Computed values

Crystal & Symmetry & System & Functional & Remark & Result \\
\hline
BaSeP2O8 & C2/m & -1.5% biaxial strain in the (001) plane & HSE06 hybrid DFT & - & volume per atom 14 Å³/atom \\
Mo2VPtSe8 & P2/m & at 2 GPa & GFN1-xTB (tight binding) & doubtful: it relaxed to a cell whose proportions differ from the given one's by over 8% & average DOS within approximately ±0.4 eV of the Fermi level 1.181 states/eV per atom \\
Nb1 S2 Se6 W3 & No. 187 & - & HSE06+D3(BJ) & - & average DOS within approximately ±0.4 eV of the Fermi level 0.148 states/eV per atom \\
N8 Ti3 Y5 & No. 166 & at the lattice parameters of Y$_{5}$Zr$_{3}$N$_{8}$ & r2SCAN meta-GGA & - & mean NN distance 2.331 Å; average nearest-neighbor distance at the 6-coordinate Ti site 2.285 Å \\